Calculated properties

formula & symmetry & system & functional & result & experiment \\
\hline
Lu6Nb3C8 & #162 & - & r²SCAN & energy of formation -0.59 eV/atom & - \\
KBaScWO6 & #129 & - & r²SCAN & computed least direct gap 2.76 eV & - \\
BaSc3O5 & #63 & - & r²SCAN & shear modulus 80 GPa; Young's modulus 204 GPa & - \\
Cs13LiMgGe16 & #14 & - & the study of doping limits (r2SCAN, against HSE06's band edges) & p-type doping limit above the valence-band top 0.83 eV; n-type doping limit below the conduction-band bottom 0.66 eV; lower doping limit 0.66 eV & - \\
LaTa3W3MoS14 & #176 & - & r2SCAN+rVV10 & computed band gap 1.13 eV & - \\
In2AsP & #122 & - & the study of doping limits (r2SCAN+rVV10, against HSE06's band edges) & p-type doping limit above the valence-band top -0.52 eV; n-type doping limit below the conduction-band bottom -1.02 eV & - \\
Ca3ScAlSiS8(20-1) slab & #14 & - & r²SCAN & surface energy 0.48 J/m2 & - \\
ScW2B4(015) slab & #71 & - & r²SCAN & work function 4.48 eV & - \\
MnHfO3 & #161 & - & r2SCANh & net moment 0.00 μB/atom & - \\
TiV2WO10 & #7 & - & r²SCAN & bulk modulus 40 GPa & - \\
Mn8Sb16O33 & #1 & - & r2SCAN+U & shear modulus 22 GPa; Young's modulus 57 GPa & - \\
GaAs3O9 & C2/c & - & r2SCAN+U & shear modulus 36 GPa; Young's modulus 91 GPa & - \\
AlGeTe & #166 & - & r2SCAN+rVV10 & shear modulus 21 GPa; Young's modulus 52 GPa & - \\
Al2(AsO4)(PO4) & #154 & - & r²SCAN & volume 13.3 Å³/atom & - \\
TmLu3Al8 & R3m & - & GGA-PBEsol & energy of formation -0.50 eV/atom & - \\
Ba2Sr3O(O2)4 & #1 & - & r²SCAN & shear modulus 37 GPa; Young's modulus 95 GPa & - \\
YCo4B4(211) slab & #137 & - & r²SCAN & work function 4.18 eV & - \\
La2W2O9 & #60 & - & r²SCAN & energy of formation -2.93 eV/atom & La2W2O9 (P-1): formation enthalpy -3707 kJ/mol \\
LiZr2Ag2Al & #123 & - & r²SCAN & volume 18.0 Å³/atom & - \\
NaAlSi2N4 & #7 & - & HSE & computed least direct gap 4.99 eV & - \\
Ni4Ta2O9 & #165 & - & r2SCAN+U & largest atomic moment 1.70 μB; magnetisation 0.00 T; lead of parallel spins over the best other order -7 meV per magnetic atom & - \\
La2Ni3 & #14 & spin-restricted & r²SCAN & energy of formation -0.27 eV/atom & - \\
Na3VSe4 & Pna21 & - & r2SCAN+rVV10 & shear modulus 11 GPa; Young's modulus 29 GPa & - \\
beryllium silicon nitride (BeSiN2) & #92 & - & r²SCAN & electrons' distance to the next band at their edge 0.57 eV; holes' least distance to the next band, among the states near their edge 0.39 eV; hole mass in the lightest direction 1.23 mₑ; hole mass in the heaviest direction 2.23 mₑ; distance from the holes' edge to the other spin's 0.00 eV; holes' distance to the next band at their edge 0.45 eV & - \\